Formula & Case & Method & Remark & Result \\
\hline
m-HfO$_{2}$ & defect pair of an Al-for-Hf substitution and a Li interstitial defect, charge +1, spin 1/2, about C1 symmetry, nucleus: O with 1 Al at 1.90 Å, 1 Li at 1.92 Å, 1 O at 2.17 Å and 2 Hf at 2.20 to 2.74 Å, with the most spin & DD-PBE0 on HSE06 geometries & - & isotropic ¹⁷O hyperfine coupling a -54.0 MHz; axial ¹⁷O hyperfine coupling b (A∥ = a + 2b) -83.1 MHz; quadrupole coupling eQVzz/h of ¹⁷O -8.69 MHz; net spin on the atom (in its Voronoi cell) 0.522 electrons \\
θ-Al$_{2}$O$_{3}$ & defect pair of a N-for-O substitution and a N-for-O substitution, charge -1, spin 1/2, on the O site with 3 Al at a mean 1.79 Å and the O site with 3 Al at a mean 1.79 Å, about C2h symmetry, nucleus: O with 3 Al at 1.78 to 1.87 Å, 2.92 Å from the atom with the most spin, mean of 4 alike & DFT-HSE06 & this charge is never the stable one & isotropic ¹⁷O hyperfine coupling a -2.14 MHz; axial ¹⁷O hyperfine coupling b (A∥ = a + 2b) -1.14 MHz; quadrupole coupling eQVzz/h of ¹⁷O 3.00 MHz; field-gradient asymmetry η 0.14; net spin on the atom (in its Voronoi cell) 0.006 electrons; net p spin on the atom (in its PAW sphere) 0.004 electrons \\